Simulation summary

HfZrO4 in Cmmm was studied in r²SCAN, where its theoretical minimum direct band gap equals 4.142 eV. Within HSE06, Rb2MnFeC6N6 in Fm-3m (-0.5% uniaxial strain along [111]) is found to have a total magnetic moment per atom of 0.06 μB/atom. trigonal Al2TiLa3O9 in P-3m1, #164 (P = 3 GPa) was studied in PBEsol+DMFT, where its theoretical electronic band gap equals 0.00 eV. Within SevenNet-0 (machine-learned potential), cubic Zr2Y2S7 in Fd-3m, #227 is found to have a softest optical mode frequency at q = 0 (negative if unstable) of -33.60 cm^-1. Within LDA, monoclinic C5H5FBrN in P2_1/m, #11 (remark: doubtful: it includes the strain energy of another functional's geometry) is found to have a formation enthalpy of -0.35 eV per atom. tetragonal AlNaSiTe4 in I-4, #82 was studied in HSE06, where its mean atomic volume equals 35.3 Å³/atom. In experiments on MgMoO4 (C2/m), the formation enthalpy is -335.5 kcal/mol (298 K). Within TPSS, wolframite-type magnesium molybdate is found to have a formation enthalpy of -2.29 eV per atom. tetragonal Tl5FeY in I4/mmm, #139 was studied in HSE06, where its formation enthalpy equals -0.02 eV per atom. orthorhombic CuSrBaO2F2 in Cmcm, #63 was studied in r²SCAN-L, where its DOS within ~0.4 eV of EF equals 0.135 states/eV per atom. 2H-strontium nickelate (+2.4% isotropic strain within the (11-20) plane) was studied in HSE06 (remark: doubtful), where its harmonic mean of the directional hole effective masses equals 1.890 m₀. Within r²SCAN+rVV10, cubic nickel dioxide in Fm-3m, #225 is found to have a D_calc of 5.992 g/cm3, a nearest-neighbor distance averaged over all atoms of 2.013 Å, a cell length a of 4.650 Å and a d_min(Ni–any atom) of 2.013 Å. Within SevenNet-l3i5 (machine-learned potential), rhombohedral Cr2VTi2N5 in R3m, #160 is found to have a formation enthalpy of -1.06 eV per atom. trigonal ordered In0.5Al0.5P0.5As0.5 in P3m1, #156 was studied in SevenNet-l3i5 (machine-learned potential), where its arithmetic mean of the Voigt and Reuss shear moduli equals 32.25 GPa, its polycrystalline Young's modulus (Hill) equals 82.48 GPa, its C11 equals 105.3 GPa, its C12 equals 39.07 GPa, its C13 equals 36.48 GPa and its C33 equals 126.0 GPa. Within PBEsol, a two-dimensional (2D) nanosheet of ordered W0.5Mo0.5O3 (-0.8% equibiaxial in-plane strain) (remark: doubtful) is found to have an ionisation energy of 8.19 eV. Within PBEsol, tetragonal PtNiW2 in I4/mmm, #139 is found to have a formation enthalpy of -0.07 eV per atom. Within r²SCAN, orthorhombic NiIrHfSi2 in Cccm, #66 (with the lattice vectors of HfCoNiSi2) is found to have a nearest-neighbor distance averaged over all atoms of 2.340 Å and an average Ir-site bond length (4 nearest neighbors) of 2.316 Å.